First-principles data

## Ag2Cu3Al2 in C2/m
DFT-r2SCAN results
smallest first-neighbour distance of aluminum: 2.534 angstrom
longest Al–neighbour distance in the first coordination sphere: 2.965 angstrom